First-principles data

CoCu₂ in C2/m / r2SCAN / DOS within ~0.2 eV of EF: 0.613 states/eV per atom / near-EF spin polarization: -52.64 % / highest spin moment of any atom: 1.835 μB
ZrTa₂C₃ (010) in Pmmn, 6.8 Å thick / PBE / DOS within ~0.2 eV of EF: 0.258 states/eV per atom
NbVO4 in I41md, (110) surface, 7.0 Å film / r2SCAN / DOS within ~0.2 eV of EF: 0.271 states/eV per atom / near-EF spin polarization: 88.85 % / highest spin moment of any atom: 1.132 μB
Cr, slab model of the (001) surface, around 10 angstroms thick, outermost chromium swapped out for nickel / LDA / DOS within ~0.2 eV of EF: 1.336 states/eV per atom / highest spin moment of any atom: 0.000 μB
NbSiC2 in P63mc / PBE / DOS within ~0.2 eV of EF: 0.410 states/eV per atom
MnP-type NiSi in Pnma, (001) surface, 8.4 Å film / vdW-DF-C09 / DOS within ~0.2 eV of EF: 0.469 states/eV per atom
Li in Fm-3m / PBEsol / DOS within ~0.2 eV of EF: 0.497 states/eV per atom / avg. Fermi velocity vF: 7.915 10⁵ m/s
La₃Sn₇ in Cmmm / PW91 / DOS within ~0.2 eV of EF: 0.495 states/eV per atom
TiNbC₂ in R3̄m / PBEsol / DOS within ~0.2 eV of EF: 0.312 states/eV per atom / avg. Fermi velocity vF: 6.182 10⁵ m/s
CeCu₂Ge₂ in I4/mmm / PBEsol (remark: doubtful) / DOS within ~0.2 eV of EF: 1.204 states/eV per atom / near-EF spin polarization: 64.23 %
Ti₃NbN₄ in I4/mmm / optB88-vdW / DOS within ~0.2 eV of EF: 0.454 states/eV per atom
bcc Fe / LDA / DOS within ~0.2 eV of EF: 0.992 states/eV per atom / avg. Fermi velocity vF: 4.131 10⁵ m/s / near-EF spin polarization: 40.71 % / highest spin moment of any atom: 2.056 μB; vs observed: ordered moment = 2.2 μB (bcc, for Fe, 0 K, neutron diffraction)